Simulation summary

When triclinic Cd2MgTe6Zn3 (space group P1) is calculated with HSE (remark: doubtful: it includes the strain energy of another functional's geometry), the energy of mixing from CdZn2Te3 and CdMg2Te3 in the Imm2 structure is 4.196 meV/atom.